Simulation summary

a calculation of the electrons' pair interaction (RPA screening on LDA's bands, with Morel-Anderson retardation) predicts that Bi₅PbBa₄ in C2/m, no. 12 has a Coulomb pseudopotential μ* for a phonon energy of 25 meV of 0.11.